Calculated properties

* the aqueous cleavage of the Si-N bond of Si(CH3)2(NH2)-NHSiH3 (a cluster model of SiCN) by HF with H3PO4, 3 further explicit waters, etchant at 1 mol/L, its parts already together, associative path: ωB97M-V/SMD//B3LYP-D4 (remark: this method missed its lab check; in ωB97M-V/SMD it lies below a neighboring minimum, so is no barrier from that side) G(TS2) − G(separated reactants) for H transfer at 25 °C -23.9 kJ mol⁻¹
* Ti–N bond cleavage in TiF3-NHTi(OH)3 (a cluster model of the oxidized titanium nitride surface) by F⁻ in aqueous solution, 3 further explicit waters, etchant at 1 mol/L, a path on which the metal first binds the new group: r2SCAN-D4/SMD//B3LYP-D4 (remark: this method missed its lab check; no saddle was found, so a constrained structure stands in for it; includes the metal's uptake of water; the metal may hold too few waters; forms with a further bridge, which can be much lower, were left out) Gibbs free energy of TS2 (Ti–N bond cleavage) relative to the separated reactants at 25 °C -80.8 kJ mol⁻¹
* the aqueous cleavage of the Si-O bond of Si(OH)2F-OSi(OH)3 (a cluster model of SiO2) by HF, 1 further explicit water, etchant at 1 mol/L, associative path: r2SCAN-D4/SMD//B3LYP-D4 (remark: this method missed its lab check; in ωB97M-V/SMD it lies below a neighboring minimum, so is no barrier from that side) G(TS2) − G(separated reactants) for H transfer at 25 °C 15.7 kJ mol⁻¹
* the aqueous cleavage of the Si-Ge bond of Si(OH)3-GeH3 (a cluster model of SiGe) by water (helped by NH3), 3 further explicit waters, etchant at 1 mol/L, associative path: ωB97M-V/C-PCM//B3LYP-D4 (remark: this method missed its lab check; in ωB97M-V/SMD it lies below a neighboring minimum, so is no barrier from that side) G(TS2) − G(separated reactants) for H transfer at 25 °C 51.8 kJ mol⁻¹, ΔG(separated reactants → Si-Ge cleavage TS3) at 25 °C 41.2 kJ mol⁻¹
* reaction in which H2O2 in water oxidizes the zinc–selenium bond of the ZnSe model cluster Zn(OH)(H2O)2-SeH, 3 further explicit waters, etchant at 1 mol/L, multistep oxidation: ωB97M-V/C-PCM//B3LYP-D4 (remark: this method missed its lab check; probably too high, as this functional overestimates saddles with a long O-O bond; includes the metal's uptake of water; the metal may hold too few waters) ΔG‡ of TS2 measured from the separated reactants at 25 °C (Se–O formation with Zn–Se and O–O scission and H transfer) 101.9 kJ mol⁻¹
* aqueous In(OH)2(H2O)-OIn(OH)2(H2O) + HF + H3O⁺ reaction (In–O cleavage, In2O3 cluster model), 3 further explicit waters, etchant at 1 mol/L, its parts already together, a path on which the metal first binds the new group: PBE0-D3(BJ)/SMD//B3LYP-D4 (remark: this method missed its lab check; includes the metal's uptake of water; the metal may hold too few waters; forms with a further bridge, which can be much lower, were left out) TS2 free energy vs. free reactants (2 H transfers, 25 °C) -89.7 kJ mol⁻¹, Gibbs free energy of the second intermediate (bond intact, new non-water ligand on the metal) relative to the separated reactants at 25 °C -85.0 kJ mol⁻¹, ΔG(separated reactants → In-O cleavage TS3) at 25 °C -82.7 kJ mol⁻¹, Gibbs free energy of the product complex relative to the separated reactants at 25 °C -98.8 kJ mol⁻¹
* the aqueous cleavage of the Si-Si bond of SiF-Si at a corner of a ten-atom cage cut from silicon and capped with H, as on a (111) face (a cluster model of silicon) by water (helped by NH3), 3 further explicit waters, etchant at 1 mol/L, associative path: LC-ωPBE-D3(BJ)/SMD//B3LYP-D4 (remark: this method missed its lab check; no saddle was found, so a constrained structure stands in for it) free energy of the Si–Si cleavage transition state TS2 at 25 °C relative to the reactants at infinite separation 59.3 kJ mol⁻¹
* wet-etch step in which H3PO4 in water breaks the Si-O bond of the SiO2 cluster model SiF3-OSiH3, no further explicit waters, etchant at 1 mol/L, associative path: ωB97M-V/C-PCM//B3LYP-D4 (remark: this method missed its lab check; in ωB97M-V/SMD it lies below a neighboring minimum, so is no barrier from that side) G(TS2) − G(separated reactants) for H transfer at 25 °C 45.7 kJ mol⁻¹
* aqueous GeH(SiH3)2-OH + HF + H3O⁺ reaction (Ge–O cleavage, SiGe cluster model), 3 further explicit waters, etchant at 1 mol/L, its parts already together, associative path: PBE0-D3(BJ)/SMD//B3LYP-D4 (remark: this method missed its lab check; no saddle was found, so a constrained structure stands in for it) Gibbs free energy of TS2 (Ge–O bond cleavage) relative to the separated reactants at 25 °C 17.3 kJ mol⁻¹
* wet-etch step in which H3PO4 in water breaks the Si-O bond of the SiO2 cluster model Si(OH)3-OSiH3, 6 further explicit waters, etchant at 1 mol/L, associative path: LC-ωPBE-D3(BJ)/SMD//B3LYP-D4 (remark: this method missed its lab check; in ωB97M-V/SMD it lies below a neighboring minimum, so is no barrier from that side) G(TS2) − G(separated reactants) for H transfer at 25 °C 60.2 kJ mol⁻¹
* H3O⁺-driven hydrolytic Si–C bond breaking in aqueous solution for Si(OH)3–C2H5, a cluster model of an unexposed or plasma-treated low-k film, 3 further explicit waters, etchant at 1 mol/L, dissociative path: PBE0-D3(BJ)/SMD//B3LYP-D4 (remark: this method missed its lab check; no saddle was found, so a constrained structure stands in for it; probably too high, as the hydronium must stay beside the bond) ΔG‡(TS2) with respect to the separated reactants for Si–O bond formation at 25 °C 142.9 kJ mol⁻¹
* reaction Si(OH)3-OSi(CH3)3 + HF2⁻ (aqueous Si–O cleavage, cluster model for silylated oxides or low-k films), 3 further explicit waters, etchant at 1 mol/L, associative path: r2SCAN-D4/SMD//B3LYP-D4 (remark: this method missed its lab check; in ωB97M-V/SMD it lies below a neighboring minimum, so is no barrier from that side) Gibbs free energy of TS2 (Si–O bond cleavage) relative to the separated reactants at 25 °C 34.8 kJ mol⁻¹